Computed values

An ultrathin sheet of MnSeTe (two layers, parallel, Se over Se) was studied in HSE03, where its DOS within ~0.2 eV of E_F equals 0.344 states/eV per atom, its spin polarization around the Fermi energy equals 74.75 % and its largest atomic spin magnetic moment equals 3.891 Bohr magnetons. Within LDA (VWN), an ultrathin sheet of Ni2AsSe2 (two layers, turned 180°, Se over Se) is found to have a DOS within ~0.2 eV of E_F of 0.554 states/eV per atom. An ultrathin sheet of NiTe (two layers, turned 180°, Te over Ni) was studied in rVV10, where its DOS within ~0.2 eV of E_F equals 0.898 states/eV per atom and its adhesion energy between the two layers equals 0.556 J/m^2. An ultrathin sheet of BiHfTe (two layers, turned 180°, Te over Bi) was studied in SG4, where its DOS within ~0.2 eV of E_F equals 0.463 states/eV per atom.